Calculated properties

With DFT (PBEsol), we obtain for a neutral Pb-on-S antisite in Pb2STe (R-3m) (32-atom cell) a calculated HOMO-LUMO gap of 0.000 eV.
Calculations on As at the S position (site 3 of 3) in ZrPtS3Te (P3m1, #156) (16.7% As-doped) with optB86b-vdW yield a calculated HOMO-LUMO gap of 0.000 eV.